Calculated properties

In experiments on unstrained C (diamond, Fd-3m), the refractive index is 2.4 (visible). We ran rev-vdW-DF2 on rhombohedral graphite (C) (space group R-3m) (+1% uniaxial strain along [11-20]) and found that its reflectivity at 589 nm is 28.20 %, its optical constant n at 589 nm is 2.578, its extinction coefficient k at 589 nm is 1.249, its optical constant n at 193 nm is 0.957 and its extinction coefficient k at 193 nm is 0.405. We ran RS-DDH on tetragonal ordered AlP0.4As0.6 (space group I-4m2) and found that its reflectivity at 589 nm is 24.06 %, its optical constant n at 589 nm is 2.925, its extinction coefficient k at 589 nm is 0.000, its optical constant n at 193 nm is 2.054 and its extinction coefficient k at 193 nm is 3.034. We ran DFT (PBEsol) on RuAg2O2F4 (space group C2/m) (remark: doubtful) and found that its reflectivity at 589 nm is 42.59 %, its optical constant n at 589 nm is 1.742 and its extinction coefficient k at 589 nm is 2.149. We ran r2SCAN meta-GGA on tetragonal CaNi2As2 (space group P4/nmm) and found that its reflectivity at 589 nm is 49.74 %, its optical constant n at 589 nm is 1.718, its optical constant n at 193 nm is 2.064 and its extinction coefficient k at 193 nm is 1.496. We ran MS-B86bl on MgHg3S2Se2 (space group R3m) and found that its reflectivity at 589 nm is 25.75 %, its optical constant n at 589 nm is 2.897, its extinction coefficient k at 589 nm is 0.649, its optical constant n at 193 nm is 2.314 and its extinction coefficient k at 193 nm is 1.549. When ScTiRu6B (space group I-4m2) is calculated with r2SCAN meta-GGA, the reflectivity at 589 nm is 64.20 %, the extinction coefficient k at 589 nm is 4.468, the optical constant n at 193 nm is 1.150 and the extinction coefficient k at 193 nm is 2.306. When tetragonal Co5Pt4 (space group I4/mmm) is calculated with r2SCAN meta-GGA, the reflectivity at 589 nm is 68.55 %, the optical constant n at 589 nm is 2.657, the optical constant n at 193 nm is 1.287 and the extinction coefficient k at 193 nm is 1.635. When Cu3Sn (space group P63/mmc) (+1.2% biaxial strain in the (11-20) plane) is calculated with r2SCAN meta-GGA, the reflectivity at 589 nm is 60.82 %, the optical constant n at 589 nm is 3.047, the extinction coefficient k at 589 nm is 3.838, the optical constant n at 193 nm is 1.252 and the extinction coefficient k at 193 nm is 2.087. When tetragonal ordered Ta2Se0.25S0.75 (space group I4mm) (at 12 GPa) is calculated with rev-vdW-DF2, the reflectivity at 589 nm is 54.99 %, the optical constant n at 589 nm is 3.288, the extinction coefficient k at 589 nm is 3.291 and the extinction coefficient k at 193 nm is 2.740. We ran r2SCAN meta-GGA on Ag2CuIn (space group P4/mmm) and found that its reflectivity at 589 nm is 80.11 %, its optical constant n at 589 nm is 1.014, its extinction coefficient k at 589 nm is 4.043, its optical constant n at 193 nm is 0.992 and its extinction coefficient k at 193 nm is 1.481. We ran DFT (PBEsol) on orthorhombic FeRhIr4 (space group Amm2) and found that its reflectivity at 589 nm is 69.58 %, its optical constant n at 589 nm is 3.421, its extinction coefficient k at 589 nm is 5.043, its optical constant n at 193 nm is 0.856 and its extinction coefficient k at 193 nm is 2.250. In the lab, MgSiO3 (clinoenstatite) shows a refractive index of 1.66 (at 589 nm, single value). We ran MGGAC on MgSiO3 post-perovskite (space group Cmcm) and found that its reflectivity at 589 nm is 6.952 %, its optical constant n at 589 nm is 1.716, its extinction coefficient k at 589 nm is 0.000, its optical constant n at 193 nm is 1.885 and its extinction coefficient k at 193 nm is 0.001. When tetragonal V5Ru4Ir (space group P4/mmm) is calculated with DFT (PBEsol), the reflectivity at 589 nm is 62.94 %, the optical constant n at 589 nm is 4.566, the extinction coefficient k at 589 nm is 4.279, the optical constant n at 193 nm is 0.785 and the extinction coefficient k at 193 nm is 2.745. When tetragonal IrRh6In (space group P4/mmm) (+3% uniaxial strain along [001]) is calculated with r2SCAN meta-GGA, the reflectivity at 589 nm is 76.77 %, the optical constant n at 589 nm is 2.525, the optical constant n at 193 nm is 0.916 and the extinction coefficient k at 193 nm is 1.910. When Ti2Ru6C (space group Fm-3m) is calculated with mBEEF, the reflectivity at 589 nm is 59.96 %, the optical constant n at 589 nm is 6.017, the extinction coefficient k at 589 nm is 3.297, the optical constant n at 193 nm is 1.380 and the extinction coefficient k at 193 nm is 2.449. When Pb3Au2Zn2P4 (space group P-3m1) is calculated with r2SCAN meta-GGA, the reflectivity at 589 nm is 53.30 %, the optical constant n at 589 nm is 4.430, the extinction coefficient k at 589 nm is 2.908, the optical constant n at 193 nm is 1.092 and the extinction coefficient k at 193 nm is 2.062.